Computed values

compound	symmetry	case	method	remark	substitution energy E_sub [eV]
trigonal GaAlPAs	P3m1	P-site Ge (Ge_{P}), substitution level 1/9	PBEsol+D3	doubtful: it includes the strain energy of another functional's geometry	1.88
tetragonal Rh2PtIn	P4/mmm	In-site Zn (Zn_{In}), substitution level 1/8	MACE-MPA-0 (machine-learned potential)	-	0.33
hexagonal Ti4AuSbN2	P-6m2	Sb-site Pb (Pb_{Sb}), substitution level 1/4	vdW-DF2	doubtful: it includes the strain energy of another functional's geometry	0.35
CaOBr	-	Br-site Se (Se_{Br}) in a sheet, substitution level 1/8	DFT-HSE06	-	2.72
Hf3SnO8	P2	V substituting for Hf (site 1 of 3), 1 in 6	DFT-HSE06	doubtful: it includes the strain energy of another functional's geometry	3.80
Ca3Rh8In	R3m	Pt substituting for Rh (site 2 of 4), 1 in 32	r2SCAN+SOC	doubtful: it includes the strain energy of another functional's geometry	-1.01
tetragonal WCoNi2	I4/mmm	Ni-site Cu (Cu_{Ni}), substitution level 1/18	DFT-r2SCAN	-	0.52
rhombohedral Ag2Cu7	R-3	Cu-site Pt (Pt_{Cu}) (next to 6 Ag and 6 Cu), substitution level 1/28	DFT-PBEsol	-	-0.24
In2Ga2AlSb5	I-4m2	Si substituting for Ga, 1 in 6	DFT (LDA)	doubtful: it includes the strain energy of another functional's geometry	1.32
BaZnAl3	I4mm	Cd substituting for Al (5-fold site), 1 in 15	DFT-PBEsol	-	0.20
CaCo2SiGe	I4mm	Zn substituting for Si, 1 in 5	DFT (LDA)	doubtful: it includes the strain energy of another functional's geometry	1.68
Mo2GaC MAX phase	-	Ga-site Mg (Mg_{Ga}), substitution level 1/8	DFT-PBEsol	-	0.52
tetragonal VWCr2	P4/mmm	W-site Bi (Bi_{W}), substitution level 1/8	DFT-r2SCAN	-	2.87
tetragonal MgBi2O6	P42/mnm	Mg-site Mo (Mo_{Mg}), substitution level 1/4	r2SCAN+SOC	-	-0.26
tetragonal Ti2W2N3	I4/mmm	N-site P (P_{N}) (next to 4 Ti and 2 W), substitution level 1/15	DFT-r2SCAN	-	4.34
tetragonal RuPt12Pd3	P4/mmm	Pt-site Au (Au_{Pt}) (site 4 of 5), substitution level 1/24	DFT-PBEsol	-	0.48
rhombohedral Y2Ir3Ga	R-3m	Ga-site Al (Al_{Ga}), substitution level 1/4	DFT (LDA)	doubtful: it includes the strain energy of another functional's geometry	-0.54
SnGe	R-3m	Al substituting for Sn (next to 4 Ge), 1 in 16	AM05	doubtful: it includes the strain energy of another functional's geometry	0.05
monoclinic Sc2Ga3AlN6	C2/m	N-site C (C_{N}) (next to 2 Al, 1 Ga and 3 Sc), substitution level 1/18	r2SCAN+SOC	-	4.02
hexagonal LaCo3CuC	P6/mmm	C-site P (P_{C}), substitution level 1/6	r2SCAN+SOC	-	-1.02
monoclinic Ge2Si5C	Cm	Si-site Sn (Sn_{Si}) (site 4 of 5), substitution level 1/30	DFT-r2SCAN	-	0.14
tetragonal ScFeSi	P4/nmm	Fe-site Os (Os_{Fe}), substitution level 1/8	DFT (LDA)	doubtful: it includes the strain energy of another functional's geometry	0.47
cubic V3Si	-	vanadium-site Ru (Ru_{V}), substitution level 1/24	r2SCAN+rVV10	-	-1.09
3R-AgGaO2	-	O-site H (H_{O}), substitution level 1/14	DFT-PBEsol	-	3.88